Ga₂ScYO₆ (P2₁/c, No. 14), -3% equibiaxial strain in (001), other strain components zero; DFT-PBEsol; hole mass (harmonic mean over directions): 1.131 m_e; energy relative to the unstrained cell: 30.70 meV/atom; mean in-plane stress, positive in tension: -14.23 GPa
hexagonal CdTe; PET-OMAD-S+D3(BJ) (machine-learned potential); elastic constant C44: 11.12 GPa; Poisson's ratio (Hill average): 0.372; longitudinal speed of sound in a polycrystal: 3.185 km/s; transverse speed of sound in a polycrystal: 1.438 km/s; elastic Debye temperature: 150.6 K; vs measured: CdTe (F-43m): Debye temperature 160 K (calorimetric, limit T to 0 K); CdTe (zincblende, F-43m): Poisson's ratio 0.41, longitudinal speed of sound 3.4 km/s (300 K), transverse speed of sound 1.7 km/s (300 K)
AlAg (P6₃/mmc, No. 194), in the CoAl lattice; DFT-PBEsol; density of states within about 0.2 eV of the Fermi level: 0.259 states/eV per atom; Drude plasma energy (mean over directions): 6.922 eV; Drude plasma energy (in the basal plane): 6.746 eV; Drude plasma energy (along c): 7.261 eV; resistivity times mean free path, ρλ (mean over directions): 9.670 10⁻¹⁶ Ω m²; resistivity times mean free path, ρλ (in the basal plane): 10.04 10⁻¹⁶ Ω m²
AlYO₃ (Imma, No. 74); WC (remark: doubtful: it includes the strain energy of another functional's geometry); formation energy: -3.48 eV per atom; vs measured: AlYO3 (perovskite, Pnma): formation enthalpy -1813.4 kJ/mol, or -3.7589 eV/atom (298 K)
ZrSiC2 (P3m1); DFT-r2SCAN; hole mass (harmonic mean over directions): 2.729 m_e
Fe5Mo3 (Im-3m), +1.2% biaxial strain in the (111) plane; EAM (force field); energy relative to the unstrained cell: 4.433 meV/atom; mean in-plane stress, positive in tension: 4.457 GPa
monoclinic BiBaO₃ (C2/m, No. 12), +0.5% equibiaxial strain in (001); DFT-PBEsol; density of states within about 0.2 eV of the Fermi level: 0.037 states/eV per atom; energy relative to the unstrained cell: 0.340 meV/atom; mean in-plane stress, positive in tension: 0.838 GPa
InLiCs₂Cl₆ (P4/mmm, No. 123); PW91 (remark: doubtful: it includes the strain energy of another functional's geometry); formation energy: -1.63 eV per atom
Zr3Ti4N7 (C2/m), +1.6% uniaxial strain along [001], other dimensions held; DFT-PBEsol; mean distance to the nearest neighbour: 2.148 Å; shortest distance from N to its first shell of neighbours: 2.112 Å; longest distance from N to its first shell of neighbours: 2.329 Å
Al₄ScYN₆ (Cm, No. 8), +1.5% equibiaxial strain in (001); DFT-PBE; volume: 10.3 Å³ per atom
TaSiC₂ (P3m1, No. 156), +2.25% equibiaxial strain in (0001); MACE-MPA-0 (machine-learned potential); energy relative to the unstrained cell: 12.32 meV/atom; mean in-plane stress, positive in tension: 6.867 GPa
In3AlSb3As (Pm); DFT-PBE; formation energy: -0.13 eV per atom